Calculated properties

- double perovskite Ba2O6OsSc (100): r2SCAN surface energy 1.39 J/m²
- CdPb3Zr5 (11-20) (P6_3/mcm): r2SCAN surface energy 1.34 J/m²
- NbRe3Ta4 (111) (Pmmm): r2SCAN surface energy 3.38 J/m²
- inverse perovskite CInTi3 (111): r2SCAN surface energy 2.42 J/m²
- orthorhombic Al6Mn (111): r2SCAN surface energy 1.19 J/m²
- Au8Nb (210) (I4/mmm): r2SCAN surface energy 0.97 J/m²
- Co17Hf2 (10-11) (R-3m): r2SCAN surface energy 2.36 J/m²
- Ag2GeTe4Zn (110) (I-4): r2SCAN surface energy 0.42 J/m²
- Bi4O7 (1-10) (P-1): r2SCAN+rVV10 surface energy 0.79 J/m²
- Ge2Li2Ni (201) (P4/mbm), no spin: r2SCAN surface energy 0.76 J/m²
- As2CaNi4 (201) (P4_2/mnm), no spin: r2SCAN surface energy 1.32 J/m²
- Ca2NbO4 (011) (Pbam): r2SCAN surface energy 0.96 J/m²